Simulation summary

Task: estimate the HSE06 ΔSCF on r2SCAN+rVV10 geometries result for a C atom (in a molecule with no bond to the surface; bonded to 2 H, C and P) of intact adsorbed BuPO3H2 on amorphous SiO2 with a surface OH density of 4.1 nm⁻² (θ = 0.69 nm⁻²) (remark: its lab check passed, but had no case like this; one small patch, and a learned potential made the glass; the surface is metastable, as it has a lower form).
Answer: C 1s XPS binding energy referred to the vacuum level of the surface before adsorption and calibrated to a single measured peak 290.49 eV

Q: What does r2SCAN ΔSCF on r2SCAN+rVV10 geometries give for a C atom (in CH3; bonded to 3 H, and to Si of the surface) of reacted GaMe3 (split into C2H6ClGa (with Cl from the slab, with no bond to the surface) and CH3 (on Si)) on dimerized Si(100) (2×1) with a monolayer of Cl, one on each dimer atom (θ = 0.85 nm⁻²) (remark: its lab check passed, but had no case like this; other products may be lower)?
A: The C 1s XPS binding energy referred to the vacuum level of the surface before adsorption and calibrated to a single measured peak is 289.32 eV.

Task: estimate the r2SCAN ΔSCF on r2SCAN+rVV10 geometries result for a C atom (bonded to 3 H and Si, and to Mo of the surface; one of 2 alike) of intact adsorbed SiMe3(NHSiMe3) on clean Mo(110) surface (θ = 0.89 nm⁻²) (remark: its lab check passed, but had no case like this).
Answer: binding energy of the C 1s photoemission line (zero at the Fermi level, calibrated using one measured line) 284.08 eV

Task: estimate the r2SCAN ΔSCF on r2SCAN+rVV10 geometries result for a C atom (bonded to H, N and C; C-N 1.35 Å, C-C 1.40 Å) of intact adsorbed pyrrole on clean α-Al2O3(0001) (θ = 0.73 nm⁻²).
Answer: C 1s XPS binding energy referred to the vacuum level of the surface before adsorption and calibrated to a single measured peak 290.98 eV